tetragonal Cd2 Sb1 Zr1 in I4̄m2 by PET-OMAD-S (machine-learned potential) -> polycrystalline shear modulus in the Voigt-Reuss-Hill approximation 39.59 GPa, modulus of elasticity (Hill average) 103.0 GPa, stiffness matrix element C11 114.3 GPa, stiffness matrix element C12 79.41 GPa, stiffness matrix element C13 63.05 GPa, stiffness matrix element C33 137.8 GPa
BaCoBi2 in Cmcm by PET-OMat-S (machine-learned potential) -> polycrystalline shear modulus in the Voigt-Reuss-Hill approximation 16.80 GPa, modulus of elasticity (Hill average) 44.78 GPa, isotropic Poisson ratio (VRH) 0.333, longitudinal sound speed in the polycrystalline material 2.782 km/s, transverse acoustic velocity v_T in polycrystalline form 1.392 km/s, Debye temperature from elastic constants 150.6 K
orthorhombic Cu1 Ni1 in Pmma by EAM (force field) -> polycrystalline shear modulus in the Voigt-Reuss-Hill approximation 64.72 GPa, modulus of elasticity (Hill average) 166.1 GPa, isotropic Poisson ratio (VRH) 0.283, longitudinal sound speed in the polycrystalline material 4.931 km/s, transverse acoustic velocity v_T in polycrystalline form 2.711 km/s, Debye temperature from elastic constants 398.3 K [observed: Cu0.5Ni0.5 (alloy, Fm-3m): Young's modulus 200 GPa (film, homogeneous annealed foil, (111) texture, in-plane, microtensile test)]
Y2MnRu2 in Immm by MACE-MPA-0 (machine-learned potential) -> polycrystalline shear modulus in the Voigt-Reuss-Hill approximation 36.13 GPa, modulus of elasticity (Hill average) 96.60 GPa, isotropic Poisson ratio (VRH) 0.337, longitudinal sound speed in the polycrystalline material 4.532 km/s, transverse acoustic velocity v_T in polycrystalline form 2.249 km/s, Debye temperature from elastic constants 275.9 K
Y6In2N in Fm-3m by MACE-MPA-0 (machine-learned potential) -> polycrystalline shear modulus in the Voigt-Reuss-Hill approximation 34.92 GPa, modulus of elasticity (Hill average) 87.87 GPa, stiffness matrix element C11 94.04 GPa, stiffness matrix element C12 43.85 GPa, stiffness matrix element C44 43.56 GPa, isotropic Poisson ratio (VRH) 0.258
tetragonal Ca1 Mo1 Zr2 in P4/mmm by PET-OMat-S (machine-learned potential) -> polycrystalline shear modulus in the Voigt-Reuss-Hill approximation 20.03 GPa, modulus of elasticity (Hill average) 53.68 GPa, stiffness matrix element C11 127.1 GPa, stiffness matrix element C12 32.64 GPa, stiffness matrix element C13 36.68 GPa, stiffness matrix element C33 62.40 GPa
monoclinic Fe1 Pd3 Pt3 in Cm by PET-OMat-S (machine-learned potential) -> polycrystalline shear modulus in the Voigt-Reuss-Hill approximation 69.68 GPa, modulus of elasticity (Hill average) 183.6 GPa, isotropic Poisson ratio (VRH) 0.317, longitudinal sound speed in the polycrystalline material 4.099 km/s, transverse acoustic velocity v_T in polycrystalline form 2.122 km/s, Debye temperature from elastic constants 288.5 K
zincblende SiGe by GFN1-xTB (tight binding) -> polycrystalline shear modulus in the Voigt-Reuss-Hill approximation 39.34 GPa, modulus of elasticity (Hill average) 100.7 GPa, stiffness matrix element C11 114.7 GPa, stiffness matrix element C12 57.27 GPa, stiffness matrix element C44 48.58 GPa, isotropic Poisson ratio (VRH) 0.280
orthorhombic Hg2 S4 Te1 Zn3 in Imm2 by Stillinger-Weber (force field) -> polycrystalline shear modulus in the Voigt-Reuss-Hill approximation 21.70 GPa, modulus of elasticity (Hill average) 59.61 GPa, isotropic Poisson ratio (VRH) 0.374, longitudinal sound speed in the polycrystalline material 4.217 km/s, transverse acoustic velocity v_T in polycrystalline form 1.894 km/s, Debye temperature from elastic constants 222.3 K
rhombohedral Ga1 Ni2 Y4 Zn1 in R3̄m by PET-OMat-S (machine-learned potential) -> polycrystalline shear modulus in the Voigt-Reuss-Hill approximation 25.27 GPa, modulus of elasticity (Hill average) 67.77 GPa, stiffness matrix element C11 104.3 GPa, stiffness matrix element C12 55.62 GPa, stiffness matrix element C13 53.29 GPa, stiffness matrix element C33 106.4 GPa
BaYTi2O6 in P4/mmm by MACE-MPA-0 (machine-learned potential) -> polycrystalline shear modulus in the Voigt-Reuss-Hill approximation 87.62 GPa, modulus of elasticity (Hill average) 225.6 GPa, stiffness matrix element C11 295.7 GPa, stiffness matrix element C12 126.8 GPa, stiffness matrix element C13 105.5 GPa, stiffness matrix element C33 323.8 GPa
Mo4CoPt2Ni in Amm2 by MACE-MPA-0 (machine-learned potential) -> polycrystalline shear modulus in the Voigt-Reuss-Hill approximation 85.14 GPa, modulus of elasticity (Hill average) 229.3 GPa, isotropic Poisson ratio (VRH) 0.347, longitudinal sound speed in the polycrystalline material 5.282 km/s, transverse acoustic velocity v_T in polycrystalline form 2.558 km/s, Debye temperature from elastic constants 353.3 K